DFT results

With r2SCAN, we obtain for rhombohedral SnGe3Si6 (R3m, No. 160) (remark: doubtful: the gap is so narrow that the bands may be inverted) a harmonic mean of the directional hole effective masses of 0.182 m₀.